First-principles data

HSE06 predicts that monoclinic sodium lithium platinum oxide Na2Li2PtO4 (No. 12) has a calculated minimum direct energy gap of 3.20 eV, a bandgap calculated with spin–orbit coupling (SOC) of 3.13 eV and a calculated smallest same-k valence-to-conduction gap with SOC of 3.18 eV.

r2SCAN+rVV10 gives tetragonal barium zirconium sulfide Ba3ZrS5 (No. 140) a G-modulus of 24.2 GPa, an E-modulus of 60.8 GPa, a Poisson ratio of 0.26, a mass density of 4.29 g cm⁻³, a bulk modulus of elasticity of 40.9 GPa and a universal anisotropy index (5G_V/G_R + K_V/K_R − 6) of 0.23.

r2SCAN+U gives tetragonal lithium thallium manganese fluoride LiTl2MnF6 (No. 139) a zz component of the Mn electric-field-gradient tensor in its principal axis system of -6.95 ×10²¹ V/m², a (V_xx − V_yy)/V_zz at the Mn site of 0.00, a Mn quadrupolar coupling constant C_Q (absolute value) of 55.5 MHz and a highest-frequency Mn NQR line of 16.6 MHz.

r2SCAN predicts that tetragonal Ni15PtAl4 intermetallic (No. 123) has a local magnetic moment on Pt of 0.37 Bohr magnetons.

r2SCAN+U gives monoclinic Ba2 Cl1 F7 Mn1 Ni1 (No. 11) a depth of the opposite-spin VBM below the overall VBM of 1.59 eV and a spin splitting between the conduction band edges of 1.19 eV.

r2SCAN+rVV10 predicts that monoclinic F12 Ir1 Sb1 Xe1 (No. 9) has a number of electrons in occupied 5p states per Xe atom of 4.6, a Xe 5p-band center vs. VBM (occupied states) of -3.03 eV, a number of electrons in occupied 2p states per F atom of 5.5 and a F 2p-band center vs. VBM (occupied states) of -3.82 eV.

r2SCAN+rVV10 gives monoclinic ordered Ba2Te0.5Se0.5At (No. 10) a volume of 42.0 Å3/atom.

r2SCAN predicts that ThOs2 (Fd-3m) has a B_0 of 224 GPa.